Computed values

Within harmonic transition-state theory on optB88-vdW//rev-vdW-DF2, cyclo[CH2CH2CH2CH2CH2CH]_ads → cyclo[CH2CH2CH2CH2CHCH]_ads + H_ads at the molybdenum (321) surface (remark: the same calculation in rev-vdW-DF2 missed its lab check on barriers) is found to have a log10 of the forward rate coefficient in s⁻¹ at 200 °C of 12.1, a log10 of the forward rate coefficient in s⁻¹ at 300 °C of 12.3, a log10 of the forward rate coefficient in s⁻¹ at 400 °C of 12.4 and a log10 kb (s⁻¹ per site, unit coverages) at 300 °C of 6.9.